Simulation summary

formula & case & theory & remark & result \\
\hline
a-InGaZnO$_4$ model prepared by cooling at 3 K/ps & O atom (of those within 4 Å) whose 1s level changes most at an O vacancy holding one H (charge -1; with two electrons trapped on metals) & HSE06 on r2SCAN geometries & such values missed their lab check; a learned potential made the glass; some sites may ionize in a larger cell; some sites include a lasting rearrangement of the glass; most sites are probably less stable than at charge +1 & size of the quadrupole coupling C_Q of ¹⁷O (mean over the 4 sites where it's bonded to 1 In and 2 Ga) 4.05 MHz; size of the quadrupole coupling C_Q of ¹⁷O (mean over the 6 sites where it's bonded to 1 In, 1 Ga and 1 Zn) 4.71 MHz \\
amorphous InGaZnO_x (In/Ga/Zn molar ratio 4/1/1) & O atom (of those within 4 Å) whose 1s level changes most at an O vacancy (charge +2) & LAK on r2SCAN geometries & such values missed their lab check; a learned potential made the glass; some sites include a lasting rearrangement of the glass & size of the quadrupole coupling C_Q of ¹⁷O (mean over the 5 sites where it's bonded to 3 In) 4.77 MHz; size of the quadrupole coupling C_Q of ¹⁷O (mean over the 6 sites where it's bonded to 4 In) 2.01 MHz; size of the quadrupole coupling C_Q of ¹⁷O (mean over the 4 sites where it's bonded to 1 In, 1 Ga and 1 Zn) 4.55 MHz \\
non-crystalline Ga-Zn oxide of metal composition Ga:Zn = 2:1 & O atom (of those within 4 Å) whose 1s level changes most at interstitial H (charge -1) & HSE06 on r2SCAN geometries & such values missed their lab check; a learned potential made the glass; some sites include a lasting rearrangement of the glass; most sites probably have a lower form & size of the quadrupole coupling C_Q of ¹⁷O (mean over 32 sites) 4.54 MHz; size of the quadrupole coupling C_Q of ¹⁷O (lowest of 32 sites) 2.11 MHz; size of the quadrupole coupling C_Q of ¹⁷O (highest of 32 sites) 6.61 MHz; scatter (1σ) of the size of the quadrupole coupling C_Q of ¹⁷O (over 32 sites) 1.32 MHz; size of the quadrupole coupling C_Q of ¹⁷O (mean over the 14 sites where it's bonded to 2 Ga and 1 Zn) 4.96 MHz; size of the quadrupole coupling C_Q of ¹⁷O (mean over the 4 sites where it's bonded to 2 Ga and 2 Zn) 2.63 MHz \\
non-crystalline Ga-Zn oxide of metal composition Ga:Zn = 1:1 & O atom (of those within 4 Å) whose 1s level changes most at an O vacancy holding one H (charge -1; with two electrons trapped on metals) & LAK on r2SCAN geometries & such values missed their lab check; a learned potential made the glass; some sites may ionize in a larger cell; some sites aren't minima in HSE06; some sites include a lasting rearrangement of the glass & size of the quadrupole coupling C_Q of ¹⁷O (mean over 27 sites) 4.27 MHz; size of the quadrupole coupling C_Q of ¹⁷O (lowest of 27 sites) 1.63 MHz; size of the quadrupole coupling C_Q of ¹⁷O (highest of 27 sites) 6.13 MHz; scatter (1σ) of the size of the quadrupole coupling C_Q of ¹⁷O (over 27 sites) 1.24 MHz; size of the quadrupole coupling C_Q of ¹⁷O (mean over the 11 sites where it's bonded to 2 Ga and 1 Zn) 4.94 MHz; size of the quadrupole coupling C_Q of ¹⁷O (mean over the 3 sites where it's bonded to 2 Ga and 2 Zn) 2.67 MHz \\
amorphous In-Ga oxide (In:Ga = 3:1) & O atom (of those within 4 Å) whose 1s level changes most at interstitial H (charge -1) & LAK on r2SCAN geometries & such values missed their lab check; a learned potential made the glass; some sites may ionize in a larger cell; some sites aren't minima in HSE06; some sites include a lasting rearrangement of the glass; most sites probably have a lower form & size of the quadrupole coupling C_Q of ¹⁷O (mean over 34 sites) 3.57 MHz; size of the quadrupole coupling C_Q of ¹⁷O (lowest of 34 sites) 0.92 MHz; size of the quadrupole coupling C_Q of ¹⁷O (highest of 34 sites) 5.97 MHz; scatter (1σ) of the size of the quadrupole coupling C_Q of ¹⁷O (over 34 sites) 1.37 MHz; size of the quadrupole coupling C_Q of ¹⁷O (mean over the 8 sites where it's bonded to 2 In and 1 Ga) 4.44 MHz; size of the quadrupole coupling C_Q of ¹⁷O (mean over the 10 sites where it's bonded to 3 In) 3.80 MHz \\